DFT results

crystal & space group & system & functional & remark & result \\
\hline
dissociative attachment of a free electron to PdF₄ (gas phase, products PdF₃⁻ and F) & - & - & PBE0-D3(BJ)//ωB97X-D3(BJ) & not checked against measurements & 0 K thermochemical threshold energy -2.84 eV \\
wurtzite zinc monoxide & #186 & N(O)-N(O) pair, in its lowest form at each charge & HSEsol & the pair may not be bound; not checked against measurements & lowest of the three principal elastic dipole components, charge -2, Fermi level pinned to the VBM (positive = lattice dilation) 1.2 eV; middle of the three eigenvalues of the elastic dipole P, charge state q = -2, Fermi level pinned at the VBM, P > 0 for expansion 2.1 eV; largest principal value of the elastic dipole tensor in charge state -2 with the Fermi level at the VBM (positive for lattice expansion) 2.7 eV \\
CH₃C-covered Al-terminated Al₃Ti(110) & - & 1.4 nm² cell & rev-vdW-DF2 & not checked against measurements; the surface itself rearranges & E_f per adsorbate at 5.7 nm⁻² (average, referenced to CH₄(g) and H₂(g)) 2.09 eV; E_f per adsorbate at 7.1 nm⁻² (average, referenced to CH₄(g) and H₂(g)) 2.17 eV \\
hexagonal gallium mononitride & - & Feᵢ, charge +3, spin 5/2, about C3v symmetry, nucleus: Ga with 4 N at 1.88 to 2.06 Å and 1 Fe at 2.54 Å, 2.54 Å from the atom with the most spin, mean of 3 alike & PBEsol on HSE06 geometries & the sign means little, as η is near 1 & nuclear quadrupole coupling constant (NQCC) of gallium-69 -41.1 MHz \\
AlF2I adsorbed on Al-terminated Al3Ta(110) & - & - & RPBE//rev-vdW-DF2 & the same calculation in rev-vdW-DF2 missed its lab check & adsorption energy (negative values indicate binding) -1.75 eV; ΔE_form (ref. Al(s), HF(g), HI(g), H₂(g)) -4.99 eV \\
Al2O3 on GaN(0001) & - & O atom (bonded to 3 Al at 1.72 to 1.85 Å; 4.4 Å from the defect's centre; 5.1 Å into the amorphous Al2O3 from the interface at the Ga face (0001) of GaN) at an O vacancy (charge +2; 3.6 Å into the amorphous Al2O3 from the interface at the Ga face (0001) of GaN) in a stack & PBEsol ΔSCF on HSE06 geometries & atoms' shifts narrowly missed their lab check; one small model of the interface; the glass has partly ordered; includes a wider rearrangement of the stack & O 1s CLS vs. mean BE inside defect-free a-Al₂O₃ 0.10 eV; O 1s initial-state shift with respect to the average binding energy in the interior of the amorphous Al₂O₃ without the defect 0.02 eV; ΔBE(O 1s), final-state component, w.r.t. avg. BE inside defect-free a-Al₂O₃ 0.08 eV \\
bare amorphous HfO₂ substrate & - & reaction MoO2Cl2 → MoO2Cl* + Cl* at a full inhibitor layer of (dimethylamino)trimethylsilane (bound by SiMe3(NMe2) → SiC3H9* + C2H6N*; 0.8 per nm²), 1.19 nm² cell & r2SCAN+rVV10 & not checked against measurements; one patch of a glass that a learned potential made & ΔEr for forming the adsorbed products from the non-interacting reactants -1.58 eV \\
bimolecular surface reaction of WCl₅ and AlH₃ adsorbates to AlH₃Cl and WCl₄ adsorbates on the (110) face of tungsten & - & - & harmonic transition-state theory on RPBE//rev-vdW-DF2 & the barrier may be far too high, as the path may not begin at the reactant's lowest pose; only an estimate, as no saddle converged & base-10 logarithm of the per-site forward rate constant in s⁻¹ at 200 °C and unit coverages -4.0; base-10 logarithm of the per-site forward rate constant in s⁻¹ at 300 °C and unit coverages -1.1; base-10 logarithm of the per-site forward rate constant in s⁻¹ at 400 °C and unit coverages 1.0; base-10 logarithm of the per-site reverse rate constant in s⁻¹ at 300 °C and unit coverages -9.5 \\
rutile titanium(IV) oxide & #136 & Ga(Ti), charge 0, spin 1/2, about C1 symmetry, nucleus: O with 3 Ti at 1.92 to 2.04 Å, 2.74 Å from the atom with the most spin, mean of 2 alike & HSE06 hybrid DFT & - & oxygen-17 hyperfine interaction tensor eigenvalue closest to zero 0.28 MHz; intermediate-magnitude principal value of the ¹⁷O hyperfine tensor 0.37 MHz; largest-magnitude principal value of the ¹⁷O hyperfine tensor -10.4 MHz; core-polarization contribution to the ¹⁷O isotropic hyperfine coupling constant 2.87 MHz \\
gas-phase reaction Ti(NMe2)3(OiPr) → Ti(NMe2)2(OiPr) + NMe2 & - & - & ωB97M(2)//PBE0-D3(BJ) & not checked against measurements & BDE at 298 K 332.9 kJ/mol \\
amorphous 1:3:2 indium-gallium-zinc oxide & - & O atom (bonded to 1 Ga and 2 Zn; 3.17 Å from the defect) at an O vacancy holding one H (charge -1; as H on metal; the missing O was bonded to 1 In, 1 Ga and 2 Zn; nearest metals Ga at 1.5 Å, Zn at 1.9 Å, Zn at 2.6 Å, In at 2.7 Å and Ga at 3.6 Å) & r2SCAN meta-GGA & not checked against measurements; a learned potential made the glass; it may ionize in a larger cell; metals trap two of the electrons, and in HSE06 such forms are almost never as stable as charge +1; without the cell's charged background, about 0.2 eV higher per unit of positive charge; with the core hole its sign may differ & initial-state chemical shift of the O 1s binding energy from its mean in the defect-free film -0.07 eV; initial-state oxygen 1s core-electron binding energy minus that of the same atom without the defect 0.07 eV \\
(2×1)-reconstructed Si₀.₅Ge₀.₅(100) with each dimer atom capped by a single H & - & C atom (in C5H9O2; bonded to 3 H and C; one of 2 alike) of reacted acetylacetone (enol) (turned into C5H9O2 (with H from the slab, on Si)), coverage 0.82 per nm² & r2SCAN ΔSCF on r2SCAN+rVV10 geometries & one random arrangement of the alloy; other products may be lower & C 1s core-level binding energy (CLBE, from the surface's pre-adsorption vacuum level, aligned to one measured peak) 289.23 eV \\